DFT results

## HfPtGe (space group Pnma)
r2SCAN meta-GGA results
relative energy E_rel (reference: F-43m structure): 108.2 meV/atom

## MgCuP (space group P6_3mc)
HSE06 hybrid DFT results
remark: doubtful: it includes the strain energy of another functional's geometry
relative energy E_rel (reference: F-43m structure): 17.32 meV/atom

## AgAuSn (space group R-3m)
DFT-LDA results
remark: doubtful: it includes the strain energy of another functional's geometry
relative energy E_rel (reference: F-43m structure): 10.42 meV/atom

## CuInSn (space group P4/nmm)
WC results
remark: doubtful: it includes the strain energy of another functional's geometry
relative energy E_rel (reference: F-43m structure): 4.85 meV/atom